First-principles data

[r2SCAN-D4//ωB97X-D3(BJ)] splitting of a free H2NO molecule into neutral NH2 and O fragments (remark: not checked against measurements): bond dissociation energy at 0 K = 3.92 eV
[PBE0-D3(BJ)//ωB97X-D3(BJ)] gas-phase dissociation AgMe → Ag + CH3 (remark: not checked against measurements): bond dissociation energy at 0 K = 1.73 eV
[r2SCAN-D4//ωB97X-D3(BJ)] splitting of a free IrO2Br2 molecule into neutral IrOBr2 and O fragments (remark: not checked against measurements): bond dissociation energy at 0 K = 3.73 eV
[CCSD(T)//ωB97X-D3(BJ)] gas-phase dissociation SnMe4 → SnMe3 + CH3 (remark: not checked against measurements): bond dissociation energy at 0 K = 3.01 eV
[CCSD(T)//ωB97X-D3(BJ)] gas-phase dissociation AlMe3(NCMe) → AlMe3 + MeCN, NCMe: acetonitrile (remark: not checked against measurements): bond dissociation energy at 0 K = 0.73 eV
[B2GP-PLYP-D3(BJ)//ωB97X-D3(BJ)] the gas-phase dissociation Ru(CO)2(PMe3) → Ru(CO)(PMe3) + CO (remark: not checked against measurements; a ground state's spin is unsure): bond dissociation energy at 0 K = 1.98 eV
[r2SCAN-D4//ωB97X-D3(BJ)] gas-phase dissociation Hdmap → (CH3)2NCH2CHCH3 + OH, parent molecule: 1-dimethylamino-2-propanol (remark: not checked against measurements): bond dissociation energy at 0 K = 3.82 eV
[PBE0-D3(BJ)//ωB97X-D3(BJ)] gas-phase dissociation Mo(OEt) → Mo + OEt (remark: not checked against measurements; a structure keeps a stray imaginary mode): bond dissociation energy at 0 K = 2.86 eV
[B2GP-PLYP-D3(BJ)//ωB97X-D3(BJ)] gas-phase dissociation Ta(allyl)Cl4 → Ta(allyl)Cl3 + Cl (remark: not checked against measurements): bond dissociation energy at 0 K = 3.43 eV
[B2GP-PLYP-D3(BJ)//ωB97X-D3(BJ)] splitting of a free SnClBr3 molecule into neutral SnClBr2 and Br fragments (remark: not checked against measurements): bond dissociation energy at 0 K = 2.95 eV
[ωB97M-V//ωB97X-D3(BJ)] gas-phase dissociation TeMeBr → TeBr + CH3 (remark: not checked against measurements): bond dissociation energy at 0 K = 2.18 eV
[CCSD(T)//ωB97X-D3(BJ)] splitting of a free SOF2 molecule into neutral SF2 and O fragments (remark: not checked against measurements): bond dissociation energy at 0 K = 5.49 eV
[PBE0-D3(BJ)//ωB97X-D3(BJ)] splitting of a free ZrBr4 molecule into neutral ZrBr3 and Br fragments (remark: not checked against measurements): bond dissociation energy at 0 K = 4.20 eV
[PBE0-D3(BJ)//ωB97X-D3(BJ)] loss of one Pb atom from Pb(OH) to give OH in the gas phase (remark: not checked against measurements; an atom's spin-orbit lowering may be too small): bond dissociation energy at 0 K = 2.77 eV
[PBE0-D3(BJ)//ωB97X-D3(BJ)] gas-phase dissociation Cu(acac)(C2H4) → Cu(acac) + C2H4, acac: acetylacetonato (remark: not checked against measurements): bond dissociation energy at 0 K = 1.66 eV
[r2SCAN-D4//ωB97X-D3(BJ)] splitting of a free PCl2 molecule into neutral PCl and Cl fragments (remark: not checked against measurements): bond dissociation energy at 0 K = 3.38 eV
[ωB97M-V//ωB97X-D3(BJ)] SnH2(NH2)2(g) dissociating to SnH2(NH2)(g) and NH2(g) (remark: not checked against measurements): bond dissociation energy at 0 K = 3.13 eV
[ωB97M-V//ωB97X-D3(BJ)] gas-phase dissociation n-C5H12 → nBu + CH3, parent molecule: pentane (remark: not checked against measurements): bond dissociation energy at 0 K = 3.78 eV
[PBE0-D3(BJ)//ωB97X-D3(BJ)] gas-phase dissociation RhCp → Rh + Cp (remark: not checked against measurements; a ground state's spin is unsure; an atom's spin-orbit lowering may be too small): bond dissociation energy at 0 K = 3.08 eV
[r2SCAN-D4//ωB97X-D3(BJ)] gas-phase dissociation AlMe2(vinyl) → AlMe2 + C2H3 (remark: not checked against measurements): bond dissociation energy at 0 K = 3.62 eV
[r2SCAN-D4//ωB97X-D3(BJ)] Ti(SiH3)Cl3(g) dissociating to TiCl3(g) and SiH3(g) (remark: not checked against measurements): bond dissociation energy at 0 K = 1.72 eV
[ωB97M-V//ωB97X-D3(BJ)] the gas-phase dissociation SiMe(NCO) → SiMe + NCO (remark: not checked against measurements): bond dissociation energy at 0 K = 4.87 eV
[ωB97M-V//ωB97X-D3(BJ)] splitting of a free SbBr2 molecule into neutral SbBr and Br fragments (remark: not checked against measurements): bond dissociation energy at 0 K = 2.59 eV
[ωB97M-V//ωB97X-D3(BJ)] the gas-phase dissociation Pt(CO)2(CNMe) → Pt(CO)(CNMe) + CO, CNMe: methyl isocyanide (remark: not checked against measurements): bond dissociation energy at 0 K = 0.79 eV
[ωB97M-V//ωB97X-D3(BJ)] the gas-phase dissociation W(SiMe3)F5 → WF5 + SiMe3 (remark: not checked against measurements): bond dissociation energy at 0 K = 1.96 eV
[B2GP-PLYP-D3(BJ)//ωB97X-D3(BJ)] GaCl(OH)(g) dissociating to GaCl(g) and OH(g) (remark: not checked against measurements): bond dissociation energy at 0 K = 2.07 eV
[ωB97M-V//ωB97X-D3(BJ)] gas-phase dissociation HfEt(NMe2) → HfEt + NMe2 (remark: not checked against measurements; the spin-orbit correction may lower a closed shell slightly too much): bond dissociation energy at 0 K = 3.93 eV
[ωB97M-V//ωB97X-D3(BJ)] gas-phase dissociation PbMe → Pb + CH3 (remark: not checked against measurements; an atom's spin-orbit lowering may be too small): bond dissociation energy at 0 K = 1.62 eV
[CCSD(T)//ωB97X-D3(BJ)] splitting of a free SiF2Cl molecule into neutral SiFCl and F fragments (remark: not checked against measurements): bond dissociation energy at 0 K = 4.58 eV
[B2GP-PLYP-D3(BJ)//ωB97X-D3(BJ)] Ru(CO)2(PH3)(g) dissociating to Ru(CO)(PH3)(g) and CO(g) (remark: not checked against measurements; a ground state's spin is unsure): bond dissociation energy at 0 K = 2.29 eV
[B2GP-PLYP-D3(BJ)//ωB97X-D3(BJ)] the gas-phase dissociation BBr3(CO) → BBr3 + CO (remark: not checked against measurements): bond dissociation energy at 0 K = 0.06 eV
[r2SCAN-D4//ωB97X-D3(BJ)] gas-phase dissociation SiCl3(NHtBu) → SiCl2(NHtBu) + Cl (remark: not checked against measurements): bond dissociation energy at 0 K = 4.62 eV